DFT results

compound & symmetry & case & theory & remark & result \\
\hline
In2Sr4P & I41/amd & - & BLYP & - & density of states within about 0.4 eV of the Fermi level 0.629 states/eV per atom \\
AuPt4U & F-43m & - & PBEsol+SOC & - & magnetic moment 0.15 μB per atom \\
ordered WVS0.5Se3.5 & P3m1 & - & DFT (LDA) & doubtful: it includes the strain energy of another functional's geometry & formation energy -0.71 eV per atom \\
Ni3Pd3Fe2 & Pmmm & -3% biaxial strain in the (001) plane & r2SCAN+rVV10 & - & magnetic moment 1.24 μB per atom \\
TaPtF6 & C2/m & - & r2SCAN+rVV10 & - & formation energy -2.47 eV per atom \\
Tl2Cu2HfSe4 & C2/m & - & SevenNet-0 (machine-learned potential) & without LO-TO splitting & highest zone-center phonon 174 cm⁻¹ \\
Mo2Cr4Nb & R-3m & - & MACE-MPA-0 (machine-learned potential) & - & formation energy 0.07 eV per atom \\
MnScCsI6 & P312 & -3% biaxial strain in the (0001) plane & DFT-HSE06 & - & largest spin moment on one atom 4.504 μB \\
Al6AuAgTi8 & I4/mmm & - & MACE-MPA-0 (machine-learned potential) & - & elastic constant C44 103.9 GPa; Poisson's ratio (Hill average) 0.290; longitudinal speed of sound in a polycrystal 6.351 km/s; transverse speed of sound in a polycrystal 3.453 km/s; elastic Debye temperature 451.6 K \\
RhFe3Hf4 & P4/mmm & - & DFT-PBEsol & - & density of states within about 0.2 eV of the Fermi level 0.587 states/eV per atom; shear modulus (Hill average) 67.91 GPa; Young's modulus (Hill average) 181.5 GPa; elastic constant C11 283.8 GPa; elastic constant C12 128.4 GPa; elastic constant C13 140.5 GPa \\
InGaAl8As4P6 & Pm & -0.75% biaxial strain in the (001) plane & evGW@r2SCAN & - & calculated band gap 2.04 eV \\
Rh2Al2WNb & Imm2 & - & SevenNet-l3i5 (machine-learned potential) & - & formation energy -0.51 eV per atom \\